First-principles data

## Al$_2$PAs (P3m1), under +2.4% shear between [0001] and [1$\bar{1}$00]
r2SCAN results
remark: doubtful
m$_e$*: 0.36 m_e